| formula | system | theory | remark | segregation energy relative to a substitutional site in bulk Ru (negative = favorable segregation) [eV] |
|---|---|---|---|---|
| Cr at the [1-100](11-24) STGB in hcp Ru (tilt axis [1-100], boundary plane (11-24)) | most stable interstitial site, solute coverage of 1 atom per 0.65 nm² | r2SCAN | this method missed its lab check | 0.12 |